First-principles data

AlVZn$_{2}$ in #123, biaxially strained by -3% in the (100) plane / PET-MAD-S 1.6 (machine-learned potential) (remark: without LO-TO splitting) / highest zone-center phonon frequency: 369 cm-1
B1 vanadium monocarbide / GGA-PBEsol (remark: without LO-TO splitting) / highest zone-center phonon frequency: 571 cm-1
Hf$_{2}$KLuO$_{6}$ in #25 / MACE-MPA-0 (machine-learned potential) (remark: without LO-TO splitting) / highest zone-center phonon frequency: 746 cm-1
NaIrSi3 in I4mm / SevenNet-0 (machine-learned potential) (remark: doubtful: it relaxed to a cell whose proportions differ from the given one's by over 8%; without LO-TO splitting) / highest zone-center phonon frequency: 364 cm-1
hcp Cu in P63/mmc, -1.2% biaxial strain in the (11-20) plane / GGA-PBE (remark: without LO-TO splitting) / highest zone-center phonon frequency: 280 cm-1
Al$_{2}$BIn$_{3}$N$_{6}$ in #8 / PET-OMAD-S (machine-learned potential) (remark: without LO-TO splitting) / highest zone-center phonon frequency: 1027 cm-1
half-Heusler AuBiCa / PET-MAD-S 1.6 (machine-learned potential) (remark: without LO-TO splitting) / highest zone-center phonon frequency: 173 cm-1
Ag$_{2}$Al$_{5}$Cu$_{2}$Rh in #8 / SevenNet-l3i5 (machine-learned potential) (remark: without LO-TO splitting) / highest zone-center phonon frequency: 348 cm-1